First-principles data

formula; symmetry; system; method; maximum host-atom displacement [Å]
MgO; Fm-3m; neutral F interstitial, 32-atom cell; PBEsol; 0.767